Computed values

With GGA-PBEsol, we obtain for the (100) CaPdBi surface (#62) (film thickness 11.1 Å) (remark: doubtful: the cells may differ in a second way, such as a distortion that only some of them made, so their differences needn't come from the stated change) an electron work function of 3.88 eV.
Calculations on the (100) Sc$_{2}$Ga$_{3}$AlN$_{6}$ surface (#12) (film thickness 13.6 Å) with r²SCAN+SOC yield an electron affinity (EA) of 2.91 eV.
With r²SCAN, we obtain for Cu$_{2}$Ga$_{2}$S$_{3}$Te (#5) a lattice constant a of 12.14 angstrom, a b of 5.484 angstrom and a unit-cell parameter c of 5.515 angstrom.
With r²SCAN+D3(BJ), we obtain for Ti substituting for La in La2Zr2O7 (Fd-3m) (1 in 8) a total magnetic moment per cell of 1 μB and a maximum local spin moment of 0.687 μB.
Calculations on Cl at the O position (6-fold site) in Ba$_{3}$SrNb$_{2}$O$_{9}$ (#164) (1-in-18 replacement) with GGA-PBEsol yield a substitution energy E$_{sub}$ of 3.04 eV.
With HSE, we obtain for the (11-20) surface of Cd3HgZnS5 (R3m) (8.1 Å film) an avg. NN distance r$_{NN}$ of 2.428 angstrom, a z$_{max}$ − z$_{min}$ of the slab's atomic positions of 6.720 angstrom and a minimum atomic pair distance r$_{min}$ of 2.269 angstrom.
With SCAN0, we obtain for a neutral cesium vacancy defect in AgCl6Cs2Ir (Fm-3m) (calculated in a cell of 30 atoms) a computed width of the largest electronic gap close to E$_{F}$ of 2.083 eV, a computed gap between the highest occupied and lowest unoccupied levels of 0.000 eV, a total magnetic moment per cell of 1 μB and a maximum local spin moment of 0.311 μB.
With r²SCAN, we obtain for a neutral Cd-site vacancy (site 2 of 5) in Cd$_{5}$ZnS$_{4}$Te$_{2}$ (#156) (36-atom cell, μ$_{i}$ = μ$_{i}$(pure element)) a defect formation enthalpy ΔH$_{f}$ of 1.92 eV.
Calculations on Cl substituting for S (site 4 of 7) in NbW3S7Se (Cm) (1 in 14) with HSE06+D3(BJ) yield an electronic DOS in a window of about ±0.4 eV centered on the Fermi energy of 0.139 states/eV per atom.
With r²SCAN, we obtain for As substituting for Zn (6-fold site) in Zr3Zn3N (Fd-3m) (1 in 12) a lattice constant a of 12.11 angstrom, an average distance from the impurity site to the 6 nearest atoms of 2.708 angstrom and a ΔV/V (per-atom volumes) of 0.706 %.
Calculations on RhPt$_{2}$Zn (#139) with optPBE-vdW (remark: doubtful: it includes the strain energy of another functional's geometry) yield a formation energy of -0.23 eV/atom.
Calculations on Nb$_{4}$WC$_{2}$N$_{3}$ (#156) with r²SCAN+SOC yield an electronic DOS in a window of about ±0.4 eV centered on the Fermi energy of 0.317 states/eV per atom.
With r²SCAN, we obtain for the (001) TaIr surface (#141) (film thickness 10.4 Å) an electronic DOS in a window of about ±0.2 eV centered on the Fermi energy of 0.735 states/eV per atom.
With r²SCAN+D3(BJ), we obtain for a 2D slab of TiBr$_{2}$ (#12) (2 monolayers) an electron affinity (EA) of 4.23 eV.
With r²SCAN, we obtain for Hg at the In position (next to 1 As and 5 Sb) in In$_{7}$As$_{3}$Sb$_{4}$ (#12) (1-in-21 replacement) a lattice constant a of 13.79 angstrom, a b of 4.136 angstrom, a unit-cell parameter c of 12.77 angstrom, an average distance from the impurity site to the 6 nearest atoms of 3.012 angstrom and a ΔV/V (per-atom volumes) of -0.069 %.
Calculations on the (010) Ti$_{4}$CoAl$_{3}$ surface (#8) (film thickness 7.5 Å) with r²SCAN+rVV10 yield an electronic DOS in a window of about ±0.2 eV centered on the Fermi energy of 1.020 states/eV per atom.
Calculations on Cd at the Al position in Sc$_{3}$Pt$_{2}$Al (#12) (1-in-6 replacement) with r²SCAN yield a lattice constant a of 15.18 angstrom, a b of 3.575 angstrom, a unit-cell parameter c of 4.392 angstrom, an average distance from the impurity site to the 12 nearest atoms of 3.012 angstrom and a ΔV/V (per-atom volumes) of 0.538 %.
Calculations on the (001) Ca$_{2}$CdSb$_{2}$ surface (#62) (film thickness 8.7 Å) with GGA-PBEsol yield an E$_{vac}$ − E$_{VBM}$ of 3.23 eV.
With GGA-PBEsol, we obtain for BaRuP (P4/nmm) a volume per atom of 26.2 Å^3/atom.
Calculations on a film with its surfaces parallel to the (100) planes of YIr$_{2}$P$_{2}$ (ca. 8 Å thick, in the ordered crystal's own setting, outermost Ir sites occupied by Pt) with GGA-PBEsol yield an electronic DOS in a window of about ±0.2 eV centered on the Fermi energy of 0.598 states/eV per atom.
With MS0, we obtain for a neutral As vacancy in Ba2Au2SnAs (P-6m2) (24-atom cell, from the pure elements) (remark: doubtful: it includes the strain energy of another functional's geometry) a defect formation enthalpy ΔH$_{f}$ of 1.93 eV.
With r²SCAN, we obtain for MgYAl (#194) a volume per atom of 22.9 Å^3/atom.
Calculations on neutral interstitial Hf in Hf$_{5}$Ga$_{2}$Sb (#69) (32-atom cell, μ$_{i}$ = μ$_{i}$(pure element)) with r²SCAN yield a defect formation enthalpy ΔH$_{f}$ of 4.03 eV.
Calculations on the (11$\bar{2}$0) Y$_{4}$PtZn$_{2}$Al surface (#166) (film thickness 5.0 Å) with r²SCAN yield a specific surface energy of 1.10 J/m2.
Calculations on Ge at the As position (site 4 of 4) in In$_{2}$GaPAs$_{2}$ (#6) (1-in-8 replacement) with HSE yield a computed gap between the highest occupied and lowest unoccupied levels of 0.000 eV.
With HSE, we obtain for Mo at the Bi position (site 2 of 2) in Ca$_{2}$Bi$_{2}$O$_{7}$ (#74) (1-in-8 replacement) a computed width of the largest electronic gap close to E$_{F}$ of 2.020 eV and a computed gap between the highest occupied and lowest unoccupied levels of 0.000 eV.
Calculations on the (100) MgPb$_{2}$S$_{3}$ surface (#71) (film thickness 7.9 Å) with LDA (remark: doubtful: it includes the strain energy of another functional's geometry) yield a specific surface energy of 0.66 J/m2.
Calculations on a neutral Se-site vacancy (site 8 of 8) in Zr$_{2}$SnPtSe$_{8}$ (#156) (36-atom supercell) with rVV10 yield an electronic DOS in a window of about ±0.4 eV centered on the Fermi energy of 0.280 states/eV per atom.
With SCAN+rVV10, we obtain for the (010) InGaTe$_{3}$ surface (#9) (film thickness 6.4 Å) a computed band gap of 0.96 eV.
Calculations on the (010) Ca$_{2}$AuGe$_{2}$ surface (#12) (film thickness 4.4 Å) with HSE yield an electron work function of 3.01 eV.
With HSE, we obtain for SnSiTe$_{3}$ (#162) an electronic DOS in a window of about ±0.2 eV centered on the Fermi energy of 0.327 states/eV per atom.
Calculations on the (100) HfTi$_{2}$N surface (#65) (film thickness 11.4 Å) with r²SCAN+SOC yield an electron work function of 4.27 eV.